- Zn3HgS4 (P-43m): PBE+D3 ΔH_mix relative to HgS (F-43m) and ZnS (F-43m) 17.57 meV/atom